Computed values

With r2SCAN+rVV10 shifted to the HSE06 gap, we obtain for monoclinic TbNd$_2$Rb$_3$Te$_6$ [C2/m] a n(589 nm, E ⊥ ab) of 2.59, a n (E ∥ b, λ = 589 nm) of 2.90 and a n (E ∥ a, λ = 589 nm) of 2.90.